r2SCAN run on Li2O11Ta4 (#167), (10-14) facet, top layer O (out of TaO2), then Li, TaO (out of TaO2) and O, from the bulk band edges finished: ionization energy = 6.26 eV
r2SCAN run on AgCrS4Sn (#74), (110) facet, top layer half a plane of Ag, then S finished: surface energy = 0.53 J/m2
r2SCAN run on Mg3O2Sc9 (#164), (10-10) facet, top layer half a plane of Sc, then ScMgO, 2 Sc and ScMg finished: outer atoms move out from slab middle (Sc) = -0.03 Å
r2SCAN with HSE06 band edges run on CoLa3O6S3W (#176), substitutional N on the O site, in the growth that favours it most (remark: further charges may be stable) finished: formation energy with Fermi level at valence band top (charge +1) = 2.84 eV, formation energy with Fermi level at valence band top (charge 0) = 2.09 eV, formation energy with Fermi level at valence band top (charge -1) = 2.59 eV
HSE06 run on zincblende BN, Mg-vacancy pair (Mg_B–V_B) (remark: Mg_B–v_B can rearrange into a lower defect) finished: transition level above valence band (-1/-2) = 2.56 eV, transition level below conduction band (-1/-2) = 3.23 eV, transition level above valence band (-2/-3) = 2.86 eV, transition level below conduction band (-2/-3) = 2.93 eV
HSE06 run on Ba2CaSe4Sr (#10), (20-1) facet, top layer half a plane of Ba, then Se, from the bulk band edges finished: electron affinity = 1.37 eV
r2SCAN with HSE06 band edges run on B3BiO6 (#29), B monovacancy, site 4a at 0.0 0.82 0.08 (remark: further charges may be stable) finished: transition level above valence band (-1/-3) = 1.60 eV, transition level below conduction band (-1/-3) = 3.77 eV
r2SCAN run on Hf0.5Ti0.5Si (#62), random solid solution finished: mean nearest neighbour distances (Ti–Si) = 2.66 Å, mean nearest neighbour distances (Hf–Si) = 2.71 Å